DFT results

With HSE06+TS (on r2SCAN+rVV10's structures), we obtain for GaSiSbSe (No. 160) (scheme: MBD-FI, parts: layers) an exfoliation energy in HSE06+TS of 19.6 meV/Å².
With HSE06+TS (on r2SCAN+rVV10's structures), we obtain for Sn3O4 (No. 12) (scheme: MBD-FI, parts: layers) an exfoliation energy in HSE06+TS of 27.2 meV/Å².